Hf4Zr4Ir4CoNi3 (space group P-43m)
functional: r2SCAN+rVV10
remark: doubtful: it includes the strain energy of another functional's geometry
energy relative to the composition-weighted average of HfZrIrCo and HfZrIrNi in their F-43m forms: 1.190 meV/atom